When the (2-21) face of Ni9ZnO10 in P-1 is calculated with r2SCAN meta-GGA, the ionization potential is 4.76 eV.